r2SCAN+rVV10 gives monoclinic C<sub>8</sub>H<sub>7</sub>O<sub>2</sub>RbTe in No. 14 an electron mass within layers of 5.3 m_e, an electron density of states mass of 7.9 m_e, an effective density of conduction states at 300 K of 5.6e+20 per cm³, a distance to the next conduction band of 0.00 eV, a hole mass of 2.5 m_e and a hole mass within layers of 4.5 m_e. r2SCAN+rVV10 predicts that triclinic GaCdCl<sub>4</sub> in No. 2 has an electron mass within layers of 0.73 m_e, an electron density of states mass of 0.73 m_e, an effective density of conduction states at 300 K of 1.6e+19 per cm³, a distance to the next conduction band of 0.57 eV, a hole mass of 6.3 m_e and a hole mass within layers of 6.0 m_e. r2SCAN+rVV10 predicts that monoclinic AlYSe<sub>3</sub> in No. 8 has an electron mass within layers of 0.50 m_e, an electron density of states mass of 2.6 m_e, an effective density of conduction states at 300 K of 1.1e+20 per cm³, a distance to the next conduction band of 0.81 eV, a hole mass of 0.83 m_e and a hole mass within layers of 3.5 m_e. r2SCAN+rVV10 predicts that orthorhombic OsOBr<sub>2</sub> in No. 71 has an electron mass within layers of 0.17 m_e, an electron density of states mass of 4.2 m_e, an effective density of conduction states at 300 K of 2.1e+20 per cm³, a distance to the next conduction band of its spin of 0.00 eV, a hole mass of 0.40 m_e and a hole mass within layers of 0.27 m_e. r2SCAN+rVV10 predicts that triclinic HgGeF<sub>5</sub> in No. 2 has an electron mass within layers of 0.89 m_e, an electron density of states mass of 1.1 m_e, an effective density of conduction states at 300 K of 3e+19 per cm³, a distance to the next conduction band of 2.68 eV, a hole mass of 4.4 m_e and a hole mass within layers of 6.0 m_e. r2SCAN+rVV10 predicts that triclinic C<sub>10</sub>H<sub>8</sub>N<sub>2</sub>O<sub>6</sub>V<sub>2</sub>Zn in No. 2 has an electron mass within layers of 9.5 m_e, an electron density of states mass of 8.2 m_e, an effective density of conduction states at 300 K of 5.9e+20 per cm³, a distance to the next conduction band of 0.11 eV, a hole mass of 5.8 m_e and a hole mass within layers of 3.9 m_e. r2SCAN+rVV10 predicts that CePI in C2/m has an electron mass within layers of 1.3 m_e, an electron density of states mass of 2.5 m_e, an effective density of conduction states at 300 K of 1e+20 per cm³, a distance to the next conduction band of its spin of 0.25 eV, a hole density of states mass of 19 m_e and an effective density of valence states at 300 K of 2.1e+21 per cm³. r2SCAN+rVV10 predicts that C12H12AgN3O5 in P-1 has an electron mass within layers of 12 m_e, an electron density of states mass of 5.5 m_e, an effective density of conduction states at 300 K of 3.3e+20 per cm³, a distance to the next conduction band of 0.11 eV, a hole density of states mass of 16 m_e and an effective density of valence states at 300 K of 1.6e+21 per cm³.